r²SCAN predicts that a (331) slab of scandium pyrogermanate (Sc<sub>2</sub>Ge<sub>2</sub>O<sub>7</sub>) [#227] has a surface energy of 1.66 J/m^2.
r²SCAN predicts that RuHf<sub>16</sub>Zn<sub>15</sub>O<sub>48</sub>(111) [#1] (remark: perhaps lowered by a distortion) has a surface energy of 1.67 J/m^2.
r²SCAN+rVV10 gives CuGe<sub>6</sub>Te<sub>7</sub>(0001) [#146] a surface energy of 0.30 J/m^2.
r²SCAN gives the (001) surface of ScHfSb [P4/nmm] a surface energy of 0.81 J/m^2.
r²SCAN+rVV10 gives Al<sub>2</sub>Ir<sub>4</sub>Nb<sub>3</sub>Sb<sub>3</sub>(100) [#215] a surface energy of 2.37 J/m^2.
r²SCAN gives Zn<sub>4</sub>VZr(11-21) [#186] a surface energy of 1.79 J/m^2.
r²SCAN gives the (010) surface of HfMoO5 [C2/c] a surface energy of 0.57 J/m^2.
r²SCAN predicts that Cu<sub>3</sub>Ni<sub>9</sub>Ge<sub>4</sub>Si<sub>2</sub>(10-13) [#189] (no spin) has a surface energy of 1.45 J/m^2.
r²SCAN+U predicts that Fe<sub>5</sub>LaCa<sub>2</sub>Ba<sub>2</sub>O<sub>13</sub>(310) [#46] (remark: may be polar) has a surface energy of 1.30 J/m^2.
r²SCAN+rVV10 gives ordered BiSe<sub>0.5</sub>S<sub>1.5</sub>(131) [#36] a surface energy of 0.48 J/m^2.
r²SCAN gives NiLaSi<sub>2</sub>(001) [#63] (no spin) a surface energy of 1.35 J/m^2.
r²SCAN+rVV10 gives the (010) surface of Cs3BAs2 [C2/c] a surface energy of 0.26 J/m^2.
r²SCAN+rVV10 predicts that Ga<sub>2</sub>Pd<sub>4</sub>RhGe(041) [#55] has a surface energy of 1.55 J/m^2.
PBEsol gives Ti<sub>3</sub>C(10-14) [#187] a surface energy of 2.41 J/m^2.
r²SCAN predicts that the (320) surface of AgGaO2 [Pna21] (remark: may be polar) has a surface energy of 1.03 J/m^2.
PBEsol gives CuTi<sub>3</sub>C<sub>2</sub> MAX phase(0001) a surface energy of 1.60 J/m^2.